Crystal, Symmetry, Method, Absorption of a small sphere in water (400 to 700 nm) [μm²/μm³], Absorption of a small sphere in water (700 to 1350 nm) [μm²/μm³]
BaCuP2, "Cmcm, No. 63", r2SCAN meta-GGA, 20, 6.4
ScMg3Pd2, "Pmc21, No. 26", r2SCAN meta-GGA, 23, 4.1
ScBe13, "Fm-3c, No. 226", r2SCAN meta-GGA, 15, 8.0
AgZr4Se8, R-3m, r²SCAN+rVV10, 14, 1.2
MoCr2Ni9, "P4/mmm, No. 123", r2SCAN meta-GGA, 8.9, 3.3
Ag6AuZn2, "C2/m, No. 12", r2SCAN meta-GGA, 30, 1.2
Ti5GaSb2, "I4/mcm, No. 140", r2SCAN meta-GGA, 16, 6.2
YSc3Ir2, "Pmc21, No. 26", r2SCAN meta-GGA, 14, 5.6
BiSc4Te3, "Cmmm, No. 65", r²SCAN+rVV10, 15, 16
La4O, "Pm-3m, No. 221", r²SCAN+rVV10, 16, 3.0
HgPtO2, R-3m, r2SCAN meta-GGA, 20, 8.1
Zr5CoRu4, P4/mmm, r2SCAN meta-GGA, 10, 4.8
NiPdTe, Pnma, r2SCAN meta-GGA, 20, 5.2
PdGa8, "I4/mmm, No. 139", r2SCAN meta-GGA, 4.4, 0.98
Y3Ir2Ga7, "Cmmm, No. 65", r2SCAN meta-GGA, 21, 5.6
Hf2MoNi, "Fm-3m, No. 225", r2SCAN meta-GGA, 15, 3.6